{"compound": "LiPb(11-20)/LiBr(100) interface, coincidence cell 2", "method": "r²SCAN+rVV10 with HSE06 band edges", "remark": "this method failed a lab check: a barrier's change between two metals on one substrate", "Schottky barrier to the conduction band [eV]": 2.39, "Schottky barrier to the valence band [eV]": 3.74}
{"compound": "Ni(111) on a X2 oxyorthosilicate-structured Y2SiO5(−111) substrate", "method": "r²SCAN+rVV10", "equilibrium interfacial distance d_0 [Å]": 1.75}
{"compound": "Cmcm NiB(010) on P42/mnm GeO2(100)", "method": "r²SCAN+rVV10 with HSE06 band edges", "remark": "this method failed a lab check: a barrier's change between two metals on one substrate", "Schottky barrier to the conduction band [eV]": -0.0550, "Schottky barrier to the valence band [eV]": 3.80}
{"compound": "BaSiF6(11-20)/CaIn2P2(0001) stack", "method": "r²SCAN+rVV10 with HSE06 band edges", "valence band lineup (BaSiF6 measured from CaIn2P2) [eV]": -6.59, "conduction band lineup (BaSiF6 measured from CaIn2P2) [eV]": 2.59}
{"compound": "bilayer GaSe", "method": "r²SCAN+rVV10", "remark": "this method failed a lab check: work of separation", "work of adhesion (W_ad) [J/m^2]": 0.238}
{"compound": "MoSTe/MoTeS heterobilayer", "method": "r²SCAN+rVV10", "remark": "unreliable, as it has next to no gap", "interlayer adhesion energy [meV/Å²]": 18.6, "interlayer distance d [Å]": 3.60, "interfacial dipole [eV]": -0.432}
{"compound": "CaF2(110) on top of CuBSe2(101)", "method": "r²SCAN+rVV10", "ideal work of separation (W_sep) [J/m^2]": 0.525, "smallest cross-interface atomic separation [Å]": 1.40, "interfacial dipole [eV]": -1.45}
{"compound": "Cmc21 Si2N2O(110) on P4/mmm Ca3BN3(110)", "method": "r²SCAN+rVV10", "ideal work of separation (W_sep) [J/m^2]": 2.04, "smallest cross-interface atomic separation [Å]": 1.72, "interfacial dipole [eV]": 2.28}
{"compound": "KF(100) on top of SrCO3(101)", "method": "r²SCAN+rVV10", "ideal work of separation (W_sep) [J/m^2]": 0.594, "smallest cross-interface atomic separation [Å]": 2.43, "interfacial dipole [eV]": -0.839}
{"compound": "Li3Sb(100) on top of RbI(100)", "method": "r²SCAN+rVV10", "ideal work of separation (W_sep) [J/m^2]": 0.366, "smallest cross-interface atomic separation [Å]": 2.72, "interfacial dipole [eV]": 0.464}
{"compound": "Ta3N", "space_group": "P6322", "method": "r²SCAN", "ρ [g/cm³]": 15.68, "energy relative to the most stable decomposition products [meV atom⁻¹]": 51, "cohesive energy E_c [eV/atom]": 7.89, "DOS(E_F) [per eV per atom]": 0.70}
{"compound": "SrSnO3(010)/t-HfO2(001) stack", "method": "r²SCAN+rVV10 with HSE06 band edges", "valence band lineup (SrSnO3 measured from HfO2) [eV]": 1.21, "conduction band lineup (SrSnO3 measured from HfO2) [eV]": -1.52}
{"compound": "GaSb/In0.1875Al0.8125As0.4375Sb0.5625 heterojunction, strained to GaSb (001)", "method": "HSE06 + SOC", "conduction band lineup (In0.1875Al0.8125As0.4375Sb0.5625 measured from GaSb) [eV]": 0.277, "valence band lineup (GaSb measured from In0.1875Al0.8125As0.4375Sb0.5625) [eV]": 0.534, "calculated energy gap of GaSb [eV]": 0.589, "calculated energy gap of In0.1875Al0.8125As0.4375Sb0.5625 [eV]": 1.40}
{"compound": "F-43m ZnTe(110) on I-42d ZnSnAs2(110)", "method": "r²SCAN+rVV10", "ideal work of separation (W_sep) [J/m^2]": 1.18, "smallest cross-interface atomic separation [Å]": 2.39, "interfacial dipole [eV]": -0.0592}
{"compound": "Ti5Al2C3(0001)/AlN(0001)B interface, coincidence cell 2", "method": "r²SCAN+rVV10 with HSE06 band edges", "remark": "this method failed a lab check: a barrier's change between two metals on one substrate", "Schottky barrier to the conduction band [eV]": 1.05, "Schottky barrier to the valence band [eV]": 4.59}
{"compound": "MgS(100)/InF3(10-14) stack", "method": "r²SCAN+rVV10 with HSE06 band edges", "valence band lineup (MgS measured from InF3) [eV]": 4.00, "conduction band lineup (MgS measured from InF3) [eV]": 1.39}